First-principles data

With PBEsol + spin-orbit coupling + Boltzmann transport, we obtain for Si-terminated CsCl-type OsSi(100) with a flat, clean surface (primitive surface cell) (remark: the same calculation in r2SCAN missed its lab check on pure metals) a diffuseness 1 - p of electron scattering (share of drift momentum lost, 0 if specular) of 0.869, an added resistivity times thickness per surface of a thick film of 39.11 μΩ cm nm, a diffuseness 1 - p of electron scattering (share of drift momentum lost, 0 if specular) (before relaxation) of 0.863 and an added resistivity times thickness per surface of a thick film (if it were fully diffuse) of 45.01 μΩ cm nm.
Calculations on fcc Ir(100) with a single N adatom per supercell (118 Å² surface supercell) with PBEsol + Boltzmann transport (remark: the same calculation in r2SCAN missed its lab check) yield a diffuseness 1 - p of electron scattering (share of drift momentum lost, 0 if specular) of 0.440, an added resistivity times thickness per surface of a thick film of 3.23 μΩ cm nm, a diffuse-scattering cross-section per defect of 21.0 Å² and a rise in resistivity times thickness over the clean surface's, scaled to one defect per nm² of 1.54 μΩ cm nm.
With PBEsol + Boltzmann transport, we obtain for C/Rh(100) (fcc Rh) at 7.8 C atoms/nm² after random deposition and annealing (mean of 2 realizations, slab cross-section 116 Å²) (remark: the same calculation in r2SCAN missed its lab check) a diffuseness 1 - p of electron scattering (share of drift momentum lost, 0 if specular) of 0.656 and an added resistivity times thickness per surface of a thick film of 4.40 μΩ cm nm.
Calculations on fcc Cu(110) with a single Ta adatom per supercell (108 Å² surface supercell) with r2SCAN + Boltzmann transport (remark: this method missed its lab check) yield a diffuseness 1 - p of electron scattering (share of drift momentum lost, 0 if specular) of 0.636, an added resistivity times thickness per surface of a thick film (averaged over current directions) of 8.37 μΩ cm nm, an added resistivity times thickness per surface of a thick film (current along [1-10]) of 8.26 μΩ cm nm, an added resistivity times thickness per surface of a thick film (current along [001]) of 8.48 μΩ cm nm, a diffuse-scattering cross-section per defect of 57.2 Å² and a rise in resistivity times thickness over the clean surface's, scaled to one defect per nm² of 7.52 μΩ cm nm.
With PBEsol + Boltzmann transport, we obtain for Y-terminated D019 Al3Y(10-10) with a flat, clean surface (cut with its top layer 0.24 Å above the next (Al) layer, primitive surface cell) (remark: the same calculation in r2SCAN missed its lab check on pure metals) a diffuseness 1 - p of electron scattering (share of drift momentum lost, 0 if specular) of 0.166, an added resistivity times thickness per surface of a thick film (averaged over current directions) of 4.76 μΩ cm nm, an added resistivity times thickness per surface of a thick film (current along [0001]) of 1.78 μΩ cm nm, an added resistivity times thickness per surface of a thick film (current along [1-210]) of 7.74 μΩ cm nm, a diffuseness 1 - p of electron scattering (share of drift momentum lost, 0 if specular) (before relaxation) of 0.177 and an added resistivity times thickness per surface of a thick film (if it were fully diffuse) of 28.66 μΩ cm nm.
With r2SCAN + Boltzmann transport, we obtain for Al-terminated CsCl-type NiAl(111) roughened by a half-monolayer strip of its own atoms between two straight steps (step edges separated by terraces of approximately 14.0 Å, cell area in the surface plane 114 Å²) (remark: this method missed its lab check on pure metals) a diffuseness 1 - p of electron scattering (share of drift momentum lost, 0 if specular) of 0.787, an added resistivity times thickness per surface of a thick film (averaged over current directions) of 12.43 μΩ cm nm, an added resistivity times thickness per surface of a thick film (current along [10-1], parallel to the steps) of 10.35 μΩ cm nm and an added resistivity times thickness per surface of a thick film (current along [1-21], across the steps) of 14.53 μΩ cm nm.
With r2SCAN + Boltzmann transport, we obtain for ruthenium (0001) surface (hcp) with one chlorine adatom in each surface cell (101 Å² surface supercell) (remark: this method missed its lab check) a diffuseness 1 - p of electron scattering (share of drift momentum lost, 0 if specular) of 0.161, an added resistivity times thickness per surface of a thick film of 1.15 μΩ cm nm, a diffuse-scattering cross-section per defect of 12.8 Å² and a rise in resistivity times thickness over the clean surface's, scaled to one defect per nm² of 0.92 μΩ cm nm.
With r2SCAN + Boltzmann transport, we obtain for CsCl-type RhAl(110) capped with a thin melt-quenched Si3N4 layer (layer with 49 atoms nm⁻², mean of 2 structures, cell cross-section 100 Å²) (remark: this method missed its lab check on pure metals; a learned potential made the layer; a wider cell would probably scatter more) a diffuseness 1 - p of electron scattering (share of drift momentum lost, 0 if specular) of 0.570, an added resistivity times thickness per surface of a thick film (averaged over current directions) of 16.13 μΩ cm nm, an added resistivity times thickness per surface of a thick film (current along [001]) of 20.54 μΩ cm nm and an added resistivity times thickness per surface of a thick film (current along [1-10]) of 11.74 μΩ cm nm.
Calculations on CsCl-type NiAl(110) under a thin melt-quenched Ta layer (layer of 26 atoms per nm², mean of 2 samples, 93 Å² surface cell) with PBEsol + Boltzmann transport (remark: the same calculation in r2SCAN missed its lab check on pure metals; a learned potential made the layer; so thin a layer can crystallize, which makes the result depend on the cell) yield a diffuseness 1 - p of electron scattering (share of drift momentum lost, 0 if specular) of 0.623, an added resistivity times thickness per surface of a thick film (averaged over current directions) of 8.58 μΩ cm nm, an added resistivity times thickness per surface of a thick film (current along [001]) of 5.02 μΩ cm nm and an added resistivity times thickness per surface of a thick film (current along [1-10]) of 12.19 μΩ cm nm.
Calculations on bcc Mo(110) under a thin melt-quenched Al2O3 layer (layer of 49 atoms per nm², mean of 2 samples, 112 Å² surface cell) with LAK + Boltzmann transport (remark: the same calculation in r2SCAN missed its lab check; a learned potential made the layer) yield a diffuseness 1 - p of electron scattering (share of drift momentum lost, 0 if specular) of 0.644, an added resistivity times thickness per surface of a thick film (averaged over current directions) of 7.01 μΩ cm nm, an added resistivity times thickness per surface of a thick film (current along [001]) of 8.08 μΩ cm nm and an added resistivity times thickness per surface of a thick film (current along [1-10]) of 5.94 μΩ cm nm.
With PBEsol + Boltzmann transport, we obtain for Si-terminated fluorite CoSi2(111) with an ordered adlayer of one O atom per primitive surface cell (termination with the outermost layer 0.77 Å above the (Co) layer beneath it, primitive surface unit cell) (remark: the same calculation in r2SCAN missed its lab check on pure metals; the layer's order was imposed; the layer has no moiré or disorder to scatter from) a diffuseness 1 - p of electron scattering (share of drift momentum lost, 0 if specular) of 0.336 and an added resistivity times thickness per surface of a thick film of 6.25 μΩ cm nm.
Calculations on body-centred cubic tungsten (100) surface carrying one sulfur adatom per surface cell (161 Å² surface supercell) with PBEsol + Boltzmann transport (remark: the same calculation in r2SCAN missed its lab check; the bare face reconstructs in this cell) yield a diffuseness 1 - p of electron scattering (share of drift momentum lost, 0 if specular) of 0.624, an added resistivity times thickness per surface of a thick film of 10.80 μΩ cm nm, a diffuse-scattering cross-section per defect of 23.3 Å² and a rise in resistivity times thickness over the clean surface's, scaled to one defect per nm² of 4.04 μΩ cm nm.
Calculations on CsCl-type NiAl(110) capped with a thin melt-quenched TaN layer (layer with 43 atoms nm⁻², mean of 2 structures, cell cross-section 93 Å²) with LAK + Boltzmann transport (remark: the same calculation in r2SCAN missed its lab check on pure metals; a learned potential made the layer) yield a diffuseness 1 - p of electron scattering (share of drift momentum lost, 0 if specular) of 1.014, an added resistivity times thickness per surface of a thick film (averaged over current directions) of 14.11 μΩ cm nm, an added resistivity times thickness per surface of a thick film (current along [001]) of 9.53 μΩ cm nm and an added resistivity times thickness per surface of a thick film (current along [1-10]) of 18.72 μΩ cm nm.
Calculations on NiSi(010) surface (MnP prototype) with one silicon adatom per simulation cell (114 Å² surface supercell) with LAK + Boltzmann transport (remark: the same calculation in r2SCAN missed its lab check on pure metals) yield a diffuseness 1 - p of electron scattering (share of drift momentum lost, 0 if specular) of 0.831, an added resistivity times thickness per surface of a thick film (averaged over current directions) of 18.07 μΩ cm nm, an added resistivity times thickness per surface of a thick film (current along [100]) of 14.48 μΩ cm nm, an added resistivity times thickness per surface of a thick film (current along [001]) of 21.66 μΩ cm nm, a diffuse-scattering cross-section per defect of 49.1 Å² and a rise in resistivity times thickness over the clean surface's, scaled to one defect per nm² of 10.68 μΩ cm nm.
Calculations on thin melt-quenched Si3N4 film on fcc Rh(111) (layer with 48 atoms nm⁻², mean of 2 structures, cell cross-section 100 Å²) with r2SCAN + Boltzmann transport (remark: this method missed its lab check; a learned potential made the layer) yield a diffuseness 1 - p of electron scattering (share of drift momentum lost, 0 if specular) of 0.859 and an added resistivity times thickness per surface of a thick film of 4.45 μΩ cm nm.
Calculations on ideal flat RuAl(110) surface in the CsCl-type phase, free of adsorbates (1×1 surface unit cell) with PBEsol + Boltzmann transport (remark: the same calculation in r2SCAN missed its lab check on pure metals) yield a diffuseness 1 - p of electron scattering (share of drift momentum lost, 0 if specular) of 0.419, an added resistivity times thickness per surface of a thick film (averaged over current directions) of 4.56 μΩ cm nm, an added resistivity times thickness per surface of a thick film (current along [001]) of 0.56 μΩ cm nm, an added resistivity times thickness per surface of a thick film (current along [1-10]) of 8.55 μΩ cm nm, a diffuseness 1 - p of electron scattering (share of drift momentum lost, 0 if specular) (before relaxation) of 0.424 and an added resistivity times thickness per surface of a thick film (if it were fully diffuse) of 10.87 μΩ cm nm.
With PBEsol + Boltzmann transport, we obtain for Hf2Si (CuAl2-type) (101) plane, Hf-terminated, no roughness or adsorbates (termination with the outermost layer 0.38 Å above the (Si) layer beneath it, primitive surface unit cell) (remark: the same calculation in r2SCAN missed its lab check on pure metals) a diffuseness 1 - p of electron scattering (share of drift momentum lost, 0 if specular) of 0.651, an added resistivity times thickness per surface of a thick film (averaged over current directions) of 37.92 μΩ cm nm, an added resistivity times thickness per surface of a thick film (current along [010]) of 27.96 μΩ cm nm, an added resistivity times thickness per surface of a thick film (current along [10-1]) of 47.83 μΩ cm nm, a diffuseness 1 - p of electron scattering (share of drift momentum lost, 0 if specular) (before relaxation) of 0.660 and an added resistivity times thickness per surface of a thick film (if it were fully diffuse) of 58.22 μΩ cm nm.
With PBEsol + Boltzmann transport, we obtain for Al/Sc-terminated L12 Al3Sc(100) with a flat, clean surface (1×1 surface unit cell) (remark: the same calculation in r2SCAN missed its lab check on pure metals) a diffuseness 1 - p of electron scattering (share of drift momentum lost, 0 if specular) of 0.005, an added resistivity times thickness per surface of a thick film of 0.12 μΩ cm nm, a diffuseness 1 - p of electron scattering (share of drift momentum lost, 0 if specular) (before relaxation) of 0.007 and an added resistivity times thickness per surface of a thick film (if it were fully diffuse) of 26.62 μΩ cm nm.
Calculations on CsCl-type RuSi(110) under a thin melt-quenched TiN layer (layer of 44 atoms per nm², mean of 2 samples, 96 Å² surface cell) with LAK + Boltzmann transport (remark: the same calculation in r2SCAN missed its lab check on pure metals; a learned potential made the layer; so thin a layer can crystallize, which makes the result depend on the cell; a wider cell would probably scatter more) yield a diffuseness 1 - p of electron scattering (share of drift momentum lost, 0 if specular) of 0.502, an added resistivity times thickness per surface of a thick film (averaged over current directions) of 16.24 μΩ cm nm, an added resistivity times thickness per surface of a thick film (current along [001]) of 13.00 μΩ cm nm and an added resistivity times thickness per surface of a thick film (current along [1-10]) of 19.54 μΩ cm nm.
Calculations on D022 Al3Ti(112) under a thin melt-quenched Al2O3 layer (layer with 50 atoms nm⁻², mean of 2 structures, cell cross-section 110 Å²) with PBEsol + Boltzmann transport (remark: the same calculation in r2SCAN missed its lab check on pure metals; a learned potential made the layer) yield a diffuseness 1 - p of electron scattering (share of drift momentum lost, 0 if specular) of 0.881, an added resistivity times thickness per surface of a thick film (averaged over current directions) of 22.22 μΩ cm nm, an added resistivity times thickness per surface of a thick film (current along [11-1]) of 26.15 μΩ cm nm and an added resistivity times thickness per surface of a thick film (current along [1-10]) of 18.29 μΩ cm nm.
Calculations on bcc Mo(110) roughened by a compact island of about half a monolayer of its own atoms (112 Å² surface supercell) with LAK + Boltzmann transport (remark: the same calculation in r2SCAN missed its lab check) yield a diffuseness 1 - p of electron scattering (share of drift momentum lost, 0 if specular) of 0.767, an added resistivity times thickness per surface of a thick film (averaged over current directions) of 8.34 μΩ cm nm, an added resistivity times thickness per surface of a thick film (current along [001]) of 10.01 μΩ cm nm and an added resistivity times thickness per surface of a thick film (current along [1-10]) of 6.68 μΩ cm nm.
Calculations on IrAl (CsCl-type) (100) plane, Al-terminated, no roughness or adsorbates (1×1 surface unit cell) with r2SCAN + Boltzmann transport (remark: this method missed its lab check on pure metals) yield a diffuseness 1 - p of electron scattering (share of drift momentum lost, 0 if specular) of 0.005, an added resistivity times thickness per surface of a thick film of 0.27 μΩ cm nm, a diffuseness 1 - p of electron scattering (share of drift momentum lost, 0 if specular) (before relaxation) of 0.008 and an added resistivity times thickness per surface of a thick film (if it were fully diffuse) of 50.28 μΩ cm nm.
Calculations on P21/m AuAl(010) with one adsorbed H atom per cell (160 Å² surface cell, cell with β = 92°) with PBEsol + Boltzmann transport (remark: the same calculation in r2SCAN missed its lab check on pure metals; a wider cell would probably scatter more) yield a diffuseness 1 - p of electron scattering (share of drift momentum lost, 0 if specular) of 0.313, an added resistivity times thickness per surface of a thick film (averaged over current directions) of 6.28 μΩ cm nm, an added resistivity times thickness per surface of a thick film (current along [100]) of 8.39 μΩ cm nm, an added resistivity times thickness per surface of a thick film (current perpendicular to [100]) of 4.18 μΩ cm nm, a diffuse-scattering cross-section per defect of 14.5 Å² and a rise in resistivity times thickness over the clean surface's, scaled to one defect per nm² of 2.90 μΩ cm nm.
Calculations on ScAl(110) surface (CsCl prototype) with one nitrogen adatom per simulation cell (128 Å² surface supercell) with r2SCAN + Boltzmann transport (remark: this method missed its lab check on pure metals; the bare face reconstructs in this cell) yield a diffuseness 1 - p of electron scattering (share of drift momentum lost, 0 if specular) of 0.182, an added resistivity times thickness per surface of a thick film (averaged over current directions) of 6.87 μΩ cm nm, an added resistivity times thickness per surface of a thick film (current along [001]) of 7.45 μΩ cm nm, an added resistivity times thickness per surface of a thick film (current along [1-10]) of 6.31 μΩ cm nm, a diffuse-scattering cross-section per defect of 18.0 Å² and a rise in resistivity times thickness over the clean surface's, scaled to one defect per nm² of 6.80 μΩ cm nm.